{"compound": "monoclinic In8S6SeTe", "space_group": "Cm", "method": "DFT-r2SCAN", "CBM effective mass [m0]": 0.45}